{"compound": "tetragonal Hg3BeSe4", "space_group": "I-42m", "method": "hybrid DFT (HSE06)", "computed band gap [eV]": 0.80}
{"compound": "tetragonal Al2SiS", "space_group": "I-42d", "method": "DFT (r2SCAN)", "computed least direct gap [eV]": 1.81}
{"compound": "orthorhombic BiMoO4", "space_group": "Pnna", "method": "DFT (r2SCAN)", "remark": "the magnetic order is undecided", "magnetic moment [μB per atom]": 0.15}
{"compound": "orthorhombic ordered Sn0.5Ge0.5Se", "space_group": "Pmc2_1", "method": "vdW-DF-cx", "density [g/cm³]": 5.96, "energy above competing phases [meV/atom]": 10}
{"compound": "trigonal ordered Ga0.5Al0.5N", "space_group": "P3m1", "method": "r2SCAN+rVV10", "density [g/cm³]": 4.77, "energy above competing phases [meV/atom]": 8, "cohesive energy [eV/atom]": 5.28}
{"compound": "hexagonal LiBaP", "space_group": "P-6m2", "method": "DFT (r2SCAN)", "volume [Å³ per atom]": 25.4}
{"compound": "LaTaO4", "space_group": "Cmc21", "method": "r2SCAN+rVV10", "magnetic moment [μB per atom]": 0.00}
{"compound": "hexagonal BaZnOTe", "space_group": "P6_3mc", "method": "DFT (r2SCAN)", "computed band gap [eV]": 2.52}